{"formula": "ScCoAl", "sg": "Amm2, No. 38", "case": "(100) face", "xc": "RPBE", "remark": "on the Sc side of (100), nearest to Sc", "RPBE energy barrier for dissociative chemisorption of N2(g) [eV]": 0.18}
{"formula": "Ti4CH3", "sg": "R-3m, No. 166", "case": "(0001) face", "xc": "RPBE", "remark": "on the Ti side of (0001), nearest to Ti", "RPBE energy barrier for dissociative chemisorption of N2(g) [eV]": 0.02}
{"formula": "NbSi", "sg": "Pnma, No. 62", "case": "(210) face", "xc": "RPBE", "remark": "on (210), next to Nb and Si", "RPBE energy barrier for dissociative chemisorption of N2(g) [eV]": 1.89, "RPBE activation energy for N2* dissociation [eV]": 2.19, "N2 dissociation TS energy (RPBE) [eV]": 1.886, "dissociative chemisorption energy of N2 with fragments on neighbouring sites at the RPBE level [eV]": 0.07}
{"formula": "Hf3BN2", "sg": "Cmcm, No. 63", "case": "(010) face", "xc": "RPBE", "remark": "on (010), next to Hf and N", "RPBE energy barrier for dissociative chemisorption of N2(g) [eV]": 3.33, "RPBE activation energy for N2* dissociation [eV]": 3.53, "N2 dissociation TS energy (RPBE) [eV]": 3.33, "dissociative chemisorption energy of N2 with fragments on neighbouring sites at the RPBE level [eV]": 3.26}